Simulation summary

Ga4SbP3 [P-43m] | DFT (PBE) | E$_{mix}$ (ref. GaSb and GaP, both F$\bar{4}$3m): 62.51 meV/atom